Simulation summary

Within MS-B86bl, trigonal Pt2TiLaGe2 (space group P-3m1, #164) is found to have an average volume per atom of 19.0 Å³/atom.
Within PBEsol, monoclinic Al2InNAs2 (space group Cm, #8) is found to have a density of states within about 0.2 eV of the Fermi energy of 0.087 states/eV per atom, a modulus of rigidity (Hill average) of 40.26 GPa, a polycrystalline Young's modulus (Hill) of 104.5 GPa, a VRH Poisson's ratio of 0.298, an empirical Vickers hardness estimate of 6.079 GPa and a longitudinal acoustic velocity (polycrystalline average) of 5.404 km s⁻¹.